Calculated properties

According to r2SCAN disordered spins, B2 MnZn (space group Pm-3m) (transition: Néel) has a Néel temperature in the mean-field approximation from disordered local moments of 873 K.